Computed values

Compound & Case & Method & Remark & Result \\
\hline
bilayer of SnSSe (Se-Sn-S from the bottom) on SnSSe (S-Sn-Se from the bottom) in AbC BcA stacking & stacking sequence read from the bottom up, capital letters denote anions & rev-vdW-DF2 & not checked against measurements & interlayer shear mode of rigid layers 13.8 cm⁻¹; rigid-layer breathing mode frequency 27.9 cm⁻¹ \\
bilayer of H-WSeTe (Se-W-Te from the bottom) on H-WSeTe (Te-W-Se from the bottom) in AbA BaB stacking & stacking sequence read from the bottom up, capital letters denote anions & optB86b-vdW & not checked against measurements & interlayer shear mode of rigid layers 13.8 cm⁻¹; rigid-layer breathing mode frequency 25.4 cm⁻¹ \\
a bilayer of GaSe-type GaInSe2 (Se-In-Ga-Se from the bottom) on GaSe-type GaInSe2 (Se-Ga-In-Se from the bottom) in AbbA CbbC stacking & sites lettered from the bottom, anions in capitals & r²SCAN+rVV10 & not checked against measurements; rough, as the fitted sliding curve is poor & interlayer shear mode of rigid layers 11.9 cm⁻¹ \\